r2SCAN meta-GGA predicts that monoclinic In₄Ag₄Sr₃Ba (#6) has a cell volume per atom of 28.5 Å³/atom. HSE06 hybrid DFT predicts that rhombohedral MoLi₂NaF₆ (#148) has a magnetic moment per atom of 0.30 μ_B/atom. DFT (PBEsol) gives trigonal PbH₂CdO₂Cl₂ (#156) an electron effective mass of 0.32 m₀. DFT (PBEsol) gives tetragonal Cu₄HfSc (#123) a c33 of 212.5 GPa, a c44 of 63.31 GPa, an unscreened plasma energy averaged over polarisation directions of 3.741 eV, an in-plane Drude plasma frequency of 4.296 eV, an orientationally averaged ρλ figure of merit of 15.93 10⁻¹⁶ Ω m² and a basal-plane ρλ of 11.78 10⁻¹⁶ Ω m². HSE06 hybrid DFT gives orthorhombic Al₃PtWTi (#38) ([010] axis strained uniaxially by -2%) a computed band gap of 0.00 eV. HSE06 hybrid DFT gives monoclinic NbCa₅O₆ (#12) ([100] axis strained uniaxially by +2.4%) a cell volume per atom of 13.3 Å³/atom. DFT (PBEsol) predicts that rhombohedral SnAg₂GeBr₆ (#146) ([0001] axis strained uniaxially by -1.5%) has a lowest ω_opt(Γ) (< 0 if imaginary) of 31.76 1/cm. r2SCAN+D3(BJ) gives monoclinic PtSnHf₂Se₈ (#10) a cell volume per atom of 24.8 Å³/atom. r2SCAN meta-GGA predicts that trigonal Ga₃In₃Y₂N₈ (#156) has a unit-cell parameter a of 3.464 Å, a lattice parameter c of 22.51 Å, a density of 5.986 g/cm^3 and an average nearest-neighbor distance of 2.061 Å. r2SCAN meta-GGA predicts that orthorhombic Ge₆SSe₃Te₂ (#25) (remark: doubtful) has a lattice parameter c of 12.96 Å. DFT (PBEsol) predicts that Ga3BP4 (P-4m2) has a direction-averaged hole mass m_h (harmonic mean) of 0.231 m₀, a Hill shear modulus of 63.11 GPa, an E_VRH of 156.2 GPa, a c11 of 188.4 GPa and a c12 of 36.61 GPa. r2SCAN+rVV10 gives hexagonal InZr₄O₂Se (#187) a computed band gap of 0.00 eV.